Calculated properties

Compound, Symmetry, System, Method, Remark, Result
FSG dielectric (SiOF) with [F] = 7 at.% (Si36F8O68), -, "one Ar atom, at the transition state in the bottleneck of one simulation cell, centered 2.44 Å from the nearest atom of the unperturbed glass, shortest contact Ar···F 2.76 Å", r²SCAN+rVV10, the glass is a bond-switching model, Bader charge of Ar 0.00 e; largest displacement of an atom of the glass 0.33 Å; strain energy of the glass 0.16 eV
a-Si2N2O, -, "one Ar atom, at one cell's bottleneck, in a ring of 6 Si, 5 N and 1 O atoms, centred 1.82 Å from the nearest atom of the undisturbed glass, closest contact Ar to N 2.39 Å, at the transition state", r²SCAN+rVV10, a learned potential made the glass, Bader charge of Ar -0.06 e; largest displacement of an atom of the glass 0.58 Å; strain energy of the glass 1.84 eV
copper dialuminide, I4/mcm, "Ar hopping between interstitial positions, highest saddle point for 3D diffusion, Ar coordinated by 4 Al and 2 Cu, host Al displaced from lattice sites", DFT (r2SCAN), -, Bader charge of Ar -0.40 e; Bader volume of Ar 16.4 Å³
amorphous Al2SiO5, -, "one Ar atom, at one cell's lowest site, centred 2.46 Å from the nearest atom of the undisturbed glass, closest contact Ar to O 2.73 Å, at rest", r²SCAN+rVV10, a learned potential made the glass, Bader charge of Ar -0.02 e; largest displacement of an atom of the glass 0.31 Å; strain energy of the glass 0.17 eV